At the DFT (LDA) level, a (110)-oriented AuNbRh surface (space group I4mm, no. 107) (11.9 Å film) (remark: doubtful: it includes the strain energy of another functional's geometry) shows a surface energy of 1.9 J/m².

According to DFT (r2SCAN), a (110)-oriented AgAuPtZn surface (space group P4mm, no. 99) (6.1 Å film) has a surface energy of 1.3 J/m².

At the DFT (r2SCAN) level, a (110)-oriented AgTi2Zr3 surface (space group P4/mmm, no. 123) (10.8 Å film) shows a surface energy of 1.7 J/m².

At the DFT-PBEsol level, a (010)-oriented As3Fe2Ti4 surface (space group Amm2, no. 38) (22.1 Å film) shows a surface energy of 2.3 J/m².

At the vdW-DF3-opt2 level, a (11-20)-oriented Ba3NSn surface (space group P63/mmc, no. 194) (11.3 Å film) (remark: doubtful: it includes the strain energy of another functional's geometry) shows a surface energy of 0.6 J/m².

At the hybrid DFT (HSE06) level, a (100)-oriented Hf2N4NbTi surface (space group I-4m2, no. 119) (6.6 Å film) (remark: doubtful: it includes the strain energy of another functional's geometry) shows a surface energy of 1.5 J/m².

At the SevenNet-l3i5 (machine-learned potential) level, a (100) slab of yttrium tantalate (YTaO4) (space group Pmn21, no. 31) (10.6 Å film) (remark: doubtful: the cells may differ in a second way, such as a distortion that only some of them made, so their differences needn't come from the stated change) shows a surface energy of 0.7 J/m².

At the PET-OMat-S (machine-learned potential) level, the (110) surface of Ti2NbCo (space group P4/mmm) (4.2 Å film) shows a surface energy of 1.7 J/m².

According to r2SCAN+SOC, a (110)-oriented ordered Ta0.5Nb0.5W surface (space group P4/mmm, no. 123) (6.8 Å film) has a surface energy of 3.1 J/m².

At the DFT (LDA) level, a (0001)-oriented Ni2Se3 surface (space group R-3c, no. 167) (10.4 Å film) (remark: doubtful: it includes the strain energy of another functional's geometry) shows a surface energy of 0.4 J/m².

According to vdW-DF3-opt2, a (110)-oriented AlNbRhRu surface (space group P4mm, no. 99) (6.3 Å film) (remark: doubtful: it includes the strain energy of another functional's geometry) has a surface energy of 2.3 J/m².

According to r2SCAN+SOC, a (100)-oriented IrV5 surface (space group Cmmm, no. 65) (8.5 Å film) has a surface energy of 2.9 J/m².